r2SCAN predicts that amorphous Si–Al–O–N (38.4 at.% Si, 4.3 at.% Al, 5.7 at.% O and 51.6 at.% N) (remark: a learned potential made the glass) has a zero-frequency dielectric constant of 8.64. r2SCAN gives amorphous Zn–In–Sn–Ga–O (23.2 at.% Zn, 9.5 at.% In, 8.2 at.% Sn, 2.2 at.% Ga and 57 at.% O) (remark: a learned potential made the glass) a zero-frequency dielectric constant of 14.5. HSE06 gives amorphous Si–Al–Y–O (17.2 at.% Si, 10.2 at.% Al, 9.1 at.% Y and 63.4 at.% O) (remark: a learned potential made the glass) a calculated band gap (tail states included) of 5.77 eV. r2SCAN+rVV10 predicts that amorphous SiB:H (60 at.% Si, 25 at.% B and 15 at.% H, 2.359 g/cm3) (remark: a learned potential made the glass) has an E of 121 GPa, a mean coordination of 4.51, an average bond distance of 2.144 Å, a formation energy per atom of 0.225 eV per atom and a calculated pressure of 4.1 GPa. r2SCAN gives amorphous Hf–Y–Ti–O (25.3 at.% Hf, 5.1 at.% Y, 3.8 at.% Ti and 65.8 at.% O) (remark: a learned potential made the glass) a zero-frequency dielectric constant of 21.0. r2SCAN with HSE06's shift gives amorphous GeTeSe (atomic ratio Ge:Te:Se = 34:16:50) (remark: a learned potential made the glass) a refractive index at 1550 nm of 2.963. r2SCAN+rVV10 predicts that amorphous Y–Si–O (20.6 at.% Y, 16.2 at.% Si and 63.2 at.% O) (remark: a learned potential made the glass) has a density ρ of 4.103 g/cm³, an E of 95.8 GPa, an average cation coordination number of 5.50, an average bond distance of 2.100 Å and a formation energy per atom of -3.51 eV per atom. r2SCAN+rVV10 predicts that amorphous In14.5Sn14.1Ga8.6O62.8 (remark: a learned potential made the glass) has a density ρ of 6.485 g/cm³, an E of 116 GPa, an average cation coordination number of 5.56, an average bond distance of 2.073 Å and a formation energy per atom of -1.82 eV per atom. r2SCAN with HSE06's shift predicts that amorphous Hf–Si–O–N (19.7 at.% Hf, 14.9 at.% Si, 57.5 at.% O and 7.8 at.% N) (remark: a learned potential made the glass) has a calculated Tauc optical gap of 4.99 eV and a refractive index at 633 nm of 1.920. r2SCAN predicts that amorphous Ge–Ba–Nb–O (18.7 at.% Ge, 14.2 at.% Ba, 4.5 at.% Nb and 62.7 at.% O) (remark: a learned potential made the glass) has a zero-frequency dielectric constant of 11.1. r2SCAN+rVV10 gives amorphous In–Zn–Ge–O (31 at.% In, 5.2 at.% Zn, 4 at.% Ge and 59.8 at.% O) (remark: a learned potential made the glass) a density ρ of 6.485 g/cm³, an E of 101 GPa, an average cation coordination number of 5.34, an average bond distance of 2.109 Å and a formation energy per atom of -1.75 eV per atom. r2SCAN+rVV10 predicts that amorphous In–Hf–O (29.9 at.% In, 8.4 at.% Hf and 61.7 at.% O) (remark: a learned potential made the glass) has a density ρ of 7.425 g/cm³, an E of 120 GPa, an average cation coordination number of 5.84, an average bond distance of 2.150 Å and a formation energy per atom of -2.25 eV per atom. r2SCAN gives amorphous Hf–Y–O–N (24 at.% Hf, 13.5 at.% Y, 51.3 at.% O and 11.3 at.% N) (remark: a learned potential made the glass) a zero-frequency dielectric constant of 20.6. r2SCAN+rVV10 gives amorphous Ta71Zr23Si6 oxide (remark: a learned potential made the glass) a density ρ of 6.843 g/cm³, an E of 96.4 GPa, an average cation coordination number of 5.78, an average bond distance of 1.992 Å and a formation energy per atom of -3.15 eV per atom. r2SCAN+rVV10 predicts that amorphous Zr–Ta–Hf–Si–O (13.5 at.% Zr, 11.6 at.% Ta, 4.1 at.% Hf, 2.2 at.% Si and 68.6 at.% O) (remark: a learned potential made the glass) has a density ρ of 6.668 g/cm³, an E of 118 GPa, an average cation coordination number of 5.96, an average bond distance of 2.042 Å and a formation energy per atom of -3.36 eV per atom. r2SCAN+rVV10 gives amorphous Si–B–O (19.5 at.% Si, 16.6 at.% B and 63.9 at.% O) (remark: a learned potential made the glass) a density ρ of 2.048 g/cm³, an E of 40.7 GPa, an average cation coordination number of 3.54, an average bond distance of 1.522 Å and a formation energy per atom of -2.78 eV per atom. r2SCAN+rVV10 gives amorphous Hf–O–N (34.2 at.% Hf, 60.5 at.% O and 5.3 at.% N) (remark: a learned potential made the glass) a density ρ of 9.688 g/cm³, an E of 162 GPa, an average cation coordination number of 6.39, an average bond distance of 2.113 Å and a formation energy per atom of -3.56 eV per atom. r2SCAN with HSE06's shift predicts that amorphous As47Ge9Te44 (remark: a learned potential made the glass; this method failed a lab check: Tauc gap, between like materials) has a calculated Tauc optical gap of 0.761 eV. r2SCAN+rVV10 gives amorphous Ge6Se94 (remark: a learned potential made the glass) a density ρ of 4.157 g/cm³, an E of 11.3 GPa, a mean coordination of 2.12, an average bond distance of 2.365 Å and a formation energy per atom of 0.0430 eV per atom. r2SCAN with HSE06's shift predicts that amorphous AsSe (atomic ratio As:Se = 36:64) (remark: a learned potential made the glass; this method failed a lab check: Tauc gap, between like materials) has a calculated Tauc optical gap of 1.55 eV. r2SCAN+rVV10 predicts that amorphous Sn58Ge28In14 oxide (remark: a learned potential made the glass) has a density ρ of 6.002 g/cm³, an E of 106 GPa, an average cation coordination number of 5.49, an average bond distance of 2.018 Å and a formation energy per atom of -1.73 eV per atom. r2SCAN gives amorphous Ti–La–Ta–O (21.1 at.% Ti, 10.7 at.% La, 2.8 at.% Ta and 65.3 at.% O) (remark: a learned potential made the glass) a zero-frequency dielectric constant of 26.9. r2SCAN+rVV10 gives amorphous SiCN:H (20 at.% Si, 64 at.% C, 11 at.% N and 5 at.% H, 2.328 g/cm3) (remark: a learned potential made the glass) an E of 197 GPa, a mean coordination of 3.28, an average bond distance of 1.640 Å, a formation energy per atom of 0.224 eV per atom and a calculated pressure of -1.8 GPa. r2SCAN+rVV10 predicts that amorphous Ta–Ba–O (24 at.% Ta, 8 at.% Ba and 68 at.% O) (remark: a learned potential made the glass) has a density ρ of 7.018 g/cm³, an E of 65.7 GPa, an average cation coordination number of 6.23, an average bond distance of 2.238 Å and a formation energy per atom of -3.15 eV per atom. r2SCAN with HSE06's shift predicts that amorphous GeTeSeS (atomic ratio Ge:Te:Se:S = 27:24:39:10) (remark: a learned potential made the glass; this method failed a lab check: Tauc gap, between like materials) has a calculated Tauc optical gap of 1.12 eV. r2SCAN with HSE06's shift predicts that amorphous GeSiSbSe (atomic ratio Ge:Si:Sb:Se = 9:16:9:66) (remark: a learned potential made the glass) has a refractive index at 1550 nm of 2.398. r2SCAN predicts that amorphous Y30Al26Ta26Ba18 oxide (remark: a learned potential made the glass) has a zero-frequency dielectric constant of 14.8. r2SCAN gives amorphous La–Y–Zr–Sr–O (11.9 at.% La, 11.1 at.% Y, 9.1 at.% Zr, 7.5 at.% Sr and 60.3 at.% O) (remark: a learned potential made the glass) a zero-frequency dielectric constant of 20.5. r2SCAN with HSE06's shift gives amorphous Si81Ca19 oxynitride with 35% N (remark: a learned potential made the glass) a calculated Tauc optical gap of 5.32 eV and a refractive index at 633 nm of 1.703. r2SCAN with HSE06's shift gives amorphous Ge16.7Si16.7O66.7 (remark: a learned potential made the glass) a calculated Tauc optical gap of 5.57 eV and a refractive index at 633 nm of 1.536. r2SCAN predicts that amorphous Si92Ti8 oxide (remark: a learned potential made the glass) has a zero-frequency dielectric constant of 4.12. r2SCAN+rVV10 gives amorphous Hf43Al38La19 oxide (remark: a learned potential made the glass) a density ρ of 6.806 g/cm³, an E of 138 GPa, an average cation coordination number of 5.79, an average bond distance of 2.115 Å and a formation energy per atom of -3.57 eV per atom.